First-principles data

Calculations on the point defect $\mathrm{Si_{Ga}}$ (q = 0) (4-fold site) in Ga$_3$Au$_4$La$_2$Si (P-4m2, No. 115) (30-atom simulation cell) with DFT (r2SCAN) yield a mean radial displacement of the defect's first coordination shell (positive outward) of -0.062 Å and a maximum atomic displacement in the host lattice of 0.068 Å.
With DFT (r2SCAN), we obtain for a neutral Au vacancy in SrLaAuSTe2 (Cmcm) (36-atom cell) a mean radial displacement of the defect's first coordination shell (positive outward) of 0.034 Å and a maximum atomic displacement in the host lattice of 0.124 Å.
With r2SCAN+D3(BJ), we obtain for the point defect $\mathrm{Va_{Se}}$ (q = 0) (site 6 of 7) in Pt$_3$VSSe$_7$ (Pm, No. 6) (24-atom simulation cell) a mean radial displacement of the defect's first coordination shell (positive outward) of 0.302 Å and a maximum atomic displacement in the host lattice of 0.367 Å.
With DFT (r2SCAN), we obtain for the point defect $\mathrm{Va_{Si}}$ (q = 0) (site 1 of 3) in GaRh$_3$La$_2$Si$_4$ (P-4m2, No. 115) (30-atom simulation cell) a mean radial displacement of the defect's first coordination shell (positive outward) of -0.087 Å and a maximum atomic displacement in the host lattice of 0.203 Å.
With DFT (r2SCAN), we obtain for a neutral N vacancy (site 5 of 5) in Sc7InN8 (Pmmm) (32-atom cell) a mean radial displacement of the defect's first coordination shell (positive outward) of 0.060 Å and a maximum atomic displacement in the host lattice of 0.126 Å.
Calculations on the point defect $\mathrm{Zn_{Sb}}$ (q = 0) (site 2 of 3) in ZnY$_2$Sb$_4$ (P-4m2, No. 115) (28-atom simulation cell) with DFT (r2SCAN) yield a mean radial displacement of the defect's first coordination shell (positive outward) of -0.031 Å and a maximum atomic displacement in the host lattice of 0.124 Å.
With rVV10, we obtain for the point defect $\mathrm{Se_{Ga}}$ (q = 0) (site 4 of 4) in ordered GaTe$_{0.5}$Se$_{0.5}$ (P-1, No. 2) (32-atom simulation cell) a mean radial displacement of the defect's first coordination shell (positive outward) of 0.215 Å and a maximum atomic displacement in the host lattice of 0.922 Å.
Calculations on the point defect $\mathrm{Va_{Au}}$ (q = 0) (site 2 of 2) in InAu$_2$Pd (I-4m2, No. 119) (32-atom simulation cell) with DFT (r2SCAN) yield a mean radial displacement of the defect's first coordination shell (positive outward) of -0.059 Å and a maximum atomic displacement in the host lattice of 0.105 Å.
With DFT (r2SCAN), we obtain for a neutral N vacancy (next to 4 In) in InAlN2 (R3m) (32-atom cell) a mean radial displacement of the defect's first coordination shell (positive outward) of -0.089 Å and a maximum atomic displacement in the host lattice of 0.126 Å.
Calculations on the point defect $\mathrm{Ru_{Ta}}$ (q = 0) (next to 6 Ru and 8 Ta) in RuTa$_2$ (Cmcm, No. 63) (36-atom simulation cell) with DFT (r2SCAN) yield a mean radial displacement of the defect's first coordination shell (positive outward) of 0.002 Å and a maximum atomic displacement in the host lattice of 0.128 Å.
Calculations on the point defect $\mathrm{Va_{La}}$ (q = 0) (site 2 of 3) in Co$_3$YLa$_7$ (P3, No. 143) (33-atom simulation cell) with DFT (PBEsol) yield a mean radial displacement of the defect's first coordination shell (positive outward) of -0.718 Å and a maximum atomic displacement in the host lattice of 0.905 Å.
Calculations on the point defect $\mathrm{Va_{Fe}}$ (q = 0) (8-fold site) in Al$_3$Fe$_4$V (P4/mmm, No. 123) (32-atom simulation cell) with DFT (r2SCAN) (remark: doubtful) yield a mean radial displacement of the defect's first coordination shell (positive outward) of 0.041 Å and a maximum atomic displacement in the host lattice of 0.086 Å.
With DFT (r2SCAN), we obtain for a neutral Pd vacancy (site 3 of 5) in CrPd14Ga (P4/mmm) (32-atom cell) a mean radial displacement of the defect's first coordination shell (positive outward) of -0.037 Å and a maximum atomic displacement in the host lattice of 0.039 Å.
With DFT (r2SCAN), we obtain for a neutral Cd-on-Li antisite in LiCdPSe4 (I-4) (35-atom cell) a mean radial displacement of the defect's first coordination shell (positive outward) of 0.111 Å and a maximum atomic displacement in the host lattice of 0.182 Å.
With r2SCAN+D3(BJ), we obtain for a neutral Cl-on-S antisite in ZrSHCl (R3m) (28-atom cell) a mean radial displacement of the defect's first coordination shell (positive outward) of 0.005 Å and a maximum atomic displacement in the host lattice of 0.059 Å.
Calculations on the point defect $\mathrm{Va_{Zn}}$ (q = 0) (site 2 of 5) in Zn$_5$MgO$_6$ (Pm, No. 6) (24-atom simulation cell) with DFT (r2SCAN) yield a mean radial displacement of the defect's first coordination shell (positive outward) of 0.171 Å and a maximum atomic displacement in the host lattice of 0.188 Å.